First-principles data

crystal	space group	case	functional	remark	result
Co$_2$NiPd$_2$	I4mm	-	HSE	-	net magnetization 1.10 μB per atom
CdI$_3$	C2	under biaxial strain of +1.6% in the (100) plane	mBEEF	-	computed bandgap 2.38 eV
Zr3Si2GeN8	Cm	at 10 GPa	HSE	-	electron band mass 0.30 m₀
monoclinic As3 Ge2 Hg2 P1	C2	biaxially strained by +1% in the (001) plane, cell otherwise fixed	r²SCAN	-	avg. NN distance r$_{NN}$ 2.469 Å; minimum first-shell distance around As 2.451 Å; first-shell As bond distance (max.) 2.686 Å
Cd$_3$Hg$_2$Te$_6$Zn	P3m1	-	GGA-PBEsol	-	volume per atom 33.1 A^3/atom
Ga$_4$Mn	Im-3m	(110) biaxial strain, ε$_∥$ = +2%, ε$_⊥$ = 0	LDA	not the ground state	net magnetization 0.07 μB per atom
Ni$_4$Pt$_3$	Immm	ferromagnetically ordered	MS-B86bl	doubtful: it includes the strain energy of another functional's geometry	heat of formation -0.12 eV/atom
Na$_2$SeSnTe	P2$_1$/m	-	r²SCAN	doubtful	energy at which optical absorption first reaches 10 per micrometre 1.548 eV; reflectance R at λ = 589 nm 21.82 %
ordered AgGaS$_{0.5}$Te$_{1.5}$	P1	ordered P1 structure with 58% unlike-atom pairs	LDA	doubtful: it includes the strain energy of another functional's geometry	heat of formation -0.18 eV/atom
Au$_2$Cd$_2$La	I4/mmm	-	MACE-MPA-0 (machine-learned potential)	-	volume per atom 24.1 A^3/atom
MoFe2Pt3	P4/mmm	-2.4% biaxial strain in the (001) plane, other dimensions held	BLYP	-	DOS near E$_F$ (about ±0.2 eV) 0.702 states/eV per atom; spin polarization around the Fermi energy -5.69 %; largest local spin magnetic moment μ$_{spin}$ 2.756 μ_B
Mg$_4$Pd$_3$Zn	R-3m	-	HSE	-	heat of formation -0.68 eV/atom
Mn$_5$Pd	P-3m1	-	HISS	doubtful	DOS near E$_F$ (about ±0.2 eV) 0.735 states/eV per atom
Li2MgI4	Cmmm	-	r²SCAN	-	electron band mass 0.45 m₀
W2Re2S5Te3	P3m1	-1% biaxial strain in the (0001) plane	rev-vdW-DF2	-	DOS near E$_F$ (about ±0.4 eV) 0.335 states/eV per atom; elastic strain energy 2.747 meV per atom; mean in-plane stress σ$_∥$ (positive = tensile) -2.268 GPa
LiLuNiPb	F-43m	under biaxial strain of +1% in the (001) plane	HSE	-	hole effective mass m$_h$* harmonically averaged over directions 0.178 m₀; elastic strain energy 1.602 meV per atom; mean in-plane stress σ$_∥$ (positive = tensile) 1.454 GPa
ordered Ga$_2$SiTe$_{0.5}$Se$_{0.5}$	I-4	external pressure of 2 GPa	HSE	-	computed bandgap 1.33 eV
CsLaSTe	R3m	under biaxial strain of -1.2% in the (0001) plane	HSE	-	ε$_{zz}$ (z normal to the (0001) plane) 0.812 %
Co3Pd2Fe3	P3m1	on the lattice of Co3Pd2Ge3	LDA	-	DOS near E$_F$ (about ±0.2 eV) 1.117 states/eV per atom; spin polarization around the Fermi energy -50.58 %; largest local spin magnetic moment μ$_{spin}$ 2.742 μ_B; magnetocrystalline anisotropy energy (positive for an easy axis) -0.184 meV per atom; K$_{MCA}$ (> 0 for an easy axis) -2.297 MJ/m³; orbital part of the moment on the most strongly magnetic element 0.070 μ_B
ordered SnSe$_{0.5}$Te$_{0.5}$	-	2D form, +1% in-plane biaxial strain	LDA	-	electron affinity 3.75 eV
Fe4Co2PdNi	P4mm	+2% uniaxial strain along [110], other dimensions held	GGA-PBEsol	-	avg. NN distance r$_{NN}$ 2.454 Å; minimum first-shell distance around Co 2.384 Å; first-shell Co bond distance (max.) 2.927 Å
FeIn$_5$Ru$_4$	P4/mmm	-	SevenNet-l3i5 (machine-learned potential)	-	elastic stiffness coefficient c$_{44}$ 35.86 GPa; Poisson's ratio (Hill) 0.405; longitudinal wave velocity of the polycrystalline aggregate 4.418 km/s; polycrystalline shear wave velocity 1.763 km/s; Debye temperature from elastic constants 230.8 K
CuMg$_4$O$_5$	I4/m	-	r²SCAN	-	heat of formation -2.54 eV/atom
HfMn2As2	I4/mmm	-	SevenNet-0 (machine-learned potential)	doubtful: it relaxed to a cell whose proportions differ from the given one's by over 8%; without LO-TO splitting	maximum zone-center phonon frequency (no LO-TO splitting) 326 cm-1